| compound | symmetry | system | functional | remark | result |
|---|---|---|---|---|---|
| Cd$_{3}$SnSTe$_{3}$ | P3m1 | ε$_{biax}$ = +1.6% in the (11$\bar{2}$0) plane | DFT-HSE06 | - | strain along the (11$\bar{2}$0) plane normal -1.552 % |
| Mo2AlN | P63/mmc | - | DFT-r2SCAN | - | ρ$_{calc}$ 7.602 g cm⁻³; average distance from each atom to its closest neighbor 2.314 Å; cell length a 2.833 Å; length of lattice vector c 14.64 Å; mean distance between the aluminum site and the 12 closest atoms 2.808 Å |
| keatite (SiO$_{2}$) | - | - | DFT-PBEsol | doubtful | directional harmonic mean hole mass ⟨1/m$_{h}$*⟩⁻¹ 3.188 mₑ |
| C$_{7}$H$_{8}$N$_{4}$Te | P2$_{1}$ | at 3 GPa | rVV10 | - | electron effective mass 2.83 mₑ |